Simulation summary

Calculations on the monoclinic Cu₂SiS₃(2 0 1) surface (S-terminated, with Si (out of SiS), S (out of CuS) and Cu beneath and, on the other side, terminated by Cu (out of CuS), with S (out of SiS), Cu, CuS and SiS beneath) with r2SCAN yield a mean surface energy γ of 0.46 J/m^2 and a directionally averaged mean tensile surface stress f of -0.2 N/m.

Calculations on the (102) surface of Ag2HgI4 (space group I-4) (ending in I over Ag2HgI2) with r²SCAN+rVV10 yield a mean surface energy γ of 0.23 J/m^2 and a directionally averaged mean tensile surface stress f of 0.1 N/m.

With r2SCAN, we obtain for the (110) surface of CuPdRhS4 (space group Imma) (ending in half a plane of Cu over PdRhS4) a mean surface energy γ of 0.84 J/m^2 and a directionally averaged mean tensile surface stress f of -0.2 N/m.

With r2SCAN, we obtain for the LaCu₇O₁₂(1 1 0) surface (space group #204) (terminated by 2 O, with O beneath and, on the other side, terminated by 2 O, with Cu₄O₂ beneath) a mean surface energy γ of 1.20 J/m^2 and a directionally averaged mean tensile surface stress f of 2.7 N/m.

With r2SCAN, we obtain for the LaRhSi(1 1 1) surface (space group #198) (Rh-terminated, with 3 Si beneath and, on the other side, La-terminated, with Si beneath) a mean surface energy γ of 1.45 J/m^2 and a directionally averaged mean tensile surface stress f of 1.1 N/m.

With r2SCAN, we obtain for the (0001) surface of MgZr3C2 (space group P63/mmc) (ending in Zr over C and, on the other side, ending in Mg over Zr) a mean surface energy γ of 1.21 J/m^2 and a directionally averaged mean tensile surface stress f of 0.6 N/m.

With r2SCAN, we obtain for the Ta₄FeP(1 0 0) surface (space group #124) (P-terminated, with Ta beneath and, on the other side, Ta-terminated, with Ta and Fe beneath) a mean surface energy γ of 2.56 J/m^2 and a directionally averaged mean tensile surface stress f of -0.4 N/m.

Calculations on the (01-120) surface of CdGa4Sb4Se (space group R3m) (ending in CdGa4Sb4 over Se and, on the other side, ending in Se over CdGa4Sb4) with r²SCAN+rVV10 yield a mean surface energy γ of 0.65 J/m^2 and a directionally averaged mean tensile surface stress f of 0.4 N/m.

Calculations on the Hf₆CoGa₂(112̄0) surface (space group #189) (terminated by 2 Hf, with CoGa₂ beneath and, on the other side, Hf-terminated, with 2 Hf beneath) with r2SCAN yield a mean surface energy γ of 1.89 J/m^2 and a directionally averaged mean tensile surface stress f of 1.2 N/m.

Calculations on the Zr₄NbC₅(1 0 1) surface (space group #139) (terminated by a half layer of Zr, with C, Zr, C, Zr, C and Zr beneath and, on the other side, terminated by a half layer of Zr, with C and Nb beneath) with r2SCAN yield a mean surface energy γ of 3.40 J/m^2 and a directionally averaged mean tensile surface stress f of 0.2 N/m.

With r2SCAN, we obtain for the Ca₂RhZn₃(011̄2) surface (space group #166) (terminated by 2 Zn, with Ca beneath and, on the other side, Ca-terminated, with RhZn beneath) a mean surface energy γ of 0.97 J/m^2 and a directionally averaged mean tensile surface stress f of 1.2 N/m.

Calculations on the (110) surface of Yb2MgSi2 (space group P4/mbm) (ending in 2 Mg over Yb and, on the other side, ending in Yb over Si) with r2SCAN yield a mean surface energy γ of 1.23 J/m^2 and a directionally averaged mean tensile surface stress f of 0.4 N/m.

Calculations on the CdAl₄As₄Se(011̄20) surface (space group #160) (Se-terminated, with CdAl₄As₄ beneath and, on the other side, CdAl₄As₄-terminated, with Se beneath) with r2SCAN yield a mean surface energy γ of 0.75 J/m^2, an occupied surface-state level above the bulk VBM of 0.29 eV, an energy of the lowest unoccupied surface state below the CBM of 0.57 eV and a directionally averaged mean tensile surface stress f of 0.5 N/m.

Calculations on the Ca₃ScAl₈(101̄1) surface (space group #160) (terminated by a half layer of Al, with Ca, 3 Al, Ca, Al and Sc beneath and, on the other side, terminated by a half layer of Al, with Ca, 3 Al and Sc beneath) with r2SCAN yield a mean surface energy γ of 1.04 J/m^2 and a directionally averaged mean tensile surface stress f of 1.0 N/m.

Calculations on the (100) surface of Sc6Sn2O (space group Fm-3m) (ending in Sc2Sn2 over Sc4O and, on the other side, ending in Sc4O over Sc2Sn2) with r2SCAN yield a mean surface energy γ of 1.12 J/m^2 and a directionally averaged mean tensile surface stress f of 2.1 N/m.

With r2SCAN, we obtain for the (111) surface of HfTaFe4 (space group F-43m) (ending in 3 Fe over Ta and, on the other side, ending in Hf over Fe) a mean surface energy γ of 2.72 J/m^2 and a directionally averaged mean tensile surface stress f of 1.9 N/m.

Calculations on the CaAuSn(1 0 1) surface (space group #44) (Ca-terminated, with 2 Sn beneath and, on the other side, Ca-terminated, with 2 Au beneath) with r2SCAN yield a mean surface energy γ of 1.03 J/m^2 and a directionally averaged mean tensile surface stress f of 0.3 N/m.

With r2SCAN, we obtain for the MgHgS₂(011̄8) surface (space group #160) (MgHgS₂-terminated, with MgHgS₂ beneath) a mean surface energy γ of 0.43 J/m^2 and a directionally averaged mean tensile surface stress f of 0.1 N/m.

Calculations on the (110) surface of WAlB (space group Cmcm) (ending in B over B and, on the other side, ending in Al over W) with r2SCAN yield a mean surface energy γ of 2.89 J/m^2 and a directionally averaged mean tensile surface stress f of 2.6 N/m.

Calculations on the Sr₂Au₃InGe₄(1 0 0) surface (space group #115) (SrAuInGe₂-terminated, with SrAu₂Ge₂ beneath and, on the other side, SrAu₂Ge₂-terminated, with SrAuInGe₂ beneath) with r2SCAN yield a mean surface energy γ of 0.74 J/m^2 and a directionally averaged mean tensile surface stress f of 1.9 N/m.

With r2SCAN, we obtain for the W₂FeB₂(1 1 0) surface (space group #127) (W-terminated, with 2 Fe beneath and, on the other side, B-terminated, with W₂B₂ beneath) a mean surface energy γ of 3.52 J/m^2 and a directionally averaged mean tensile surface stress f of 3.8 N/m.

With r2SCAN, we obtain for the Ba₁₁In₆O₃(1 1 0) surface (space group #140) (Ba-terminated, with Ba₆O₄ beneath and, on the other side, Ba₄In₄-terminated, with In beneath) a mean surface energy γ of 0.54 J/m^2 and a directionally averaged mean tensile surface stress f of 0.7 N/m.

With r2SCAN, we obtain for the Co₄SnSb₁₂(2 1 1) surface (space group #204) (terminated by a half layer of Sb, with Co₂SnSb₂ beneath and, on the other side, terminated by a half layer of Sb, with Sb beneath) a mean surface energy γ of 0.78 J/m^2 and a directionally averaged mean tensile surface stress f of 0.8 N/m.

With r2SCAN, we obtain for the full-Heusler LuNi₂Sn(1 1 1) surface (Lu-terminated, with Ni beneath and, on the other side, Ni-terminated, with Sn beneath) a mean surface energy γ of 1.50 J/m^2 and a directionally averaged mean tensile surface stress f of 4.1 N/m.